Within HSE06, the (110) GaCoRhMn surface [F-43m, no. 216] (6.2 Å film) is found to have a N(E) within ~0.2 eV of E_F of 0.254 states/eV per atom, a DOS spin polarization near E_F of 1.31 % and a maximum atom-resolved spin moment of 4.206 μ_B. Within PBEsol, the (101) GaPd2Y2 surface [P4/mbm, no. 127] (11.5 Å film) is found to have a surface energy γ of 1.31 J m-2. V_Ge (q = 0) (site 2 of 8) in Sn7SiGe8 [P1, no. 1] (32-atom cell) was studied in r2SCAN, where its mean radial displacement of the defect's first coordination shell (positive outward) equals -0.477 Å and its maximum host-atom displacement Δr_max equals 1.405 Å. Within PBEsol, the (110) Mo4W5Ta surface [P4/mmm, no. 123] (6.7 Å film) is found to have a work function φ of 4.85 eV. In2Ag8Mg [C2/m, no. 12] was studied in PET-OMat-S (machine-learned potential), where its isotropic shear modulus μ (Hill approximation) equals 19.08 GPa, its Young's modulus (Voigt–Reuss–Hill average) equals 52.65 GPa, its isotropic Poisson ratio (VRH) equals 0.380, its longitudinal wave speed c_L in a polycrystal equals 3.313 km s⁻¹, its transverse acoustic velocity v_T in polycrystalline form equals 1.460 km s⁻¹ and its Debye temperature from elastic constants equals 184.4 K. A (001) film of GeO2 (about 10 Å thick, with S for the outermost O) was studied in HSE06, where its E_vac − E_VBM equals 5.69 eV. Within rVV10, a nanosheet of MoWS2Te2 [Pm, no. 6] (2 layers) (remark: doubtful) is found to have an E_vac − E_VBM of 5.91 eV. Within LDA, Al5Pd6 [C2/m, no. 12] is found to have a N(E) within ~0.4 eV of E_F of 0.391 states/eV per atom. Within r2SCAN, V_Zn (q = 0) (site 2 of 5) in GaZn7La2 [P-4m2, no. 115] (30-atom cell) is found to have a mean radial displacement of the defect's first coordination shell (positive outward) of -0.073 Å and a maximum host-atom displacement Δr_max of 0.208 Å. Mo2As3 [P2_1/m, no. 11] was studied in TM, where its N(E) within ~0.2 eV of E_F equals 0.461 states/eV per atom. Within HISS, Pt3HfSe5Te3 [P3m1, no. 156] is found to have a N(E) within ~0.4 eV of E_F of 0.171 states/eV per atom. Ti_Nb (11-fold site) in pentaniobium trisilicide [Fmmm, no. 69] (1 in 20) was studied in PBEsol, where its N(E) within ~0.4 eV of E_F equals 0.407 states/eV per atom.